HfCa2Se4 (I4/mmm) / SCAN+rVV10 (remark: doubtful: it includes the strain energy of another functional's geometry) / E_form: -1.6 eV atom⁻¹
Ag2Ba (P6/mmm) / RPA@r²SCAN (remark: doubtful: it includes the strain energy of another functional's geometry) / E_form: -0.3 eV atom⁻¹
InGaAl8As4Bi6 (Pm) / PBEsol / E_form: 0.0 eV atom⁻¹
SiGe8C (R3m) / MACE-MPA-0 (machine-learned potential) / E_form: 0.3 eV atom⁻¹